DFT results

With LDA, we obtain for Sc3In2AlN6 (P3m1) a calculated direct band gap of 1.148 eV.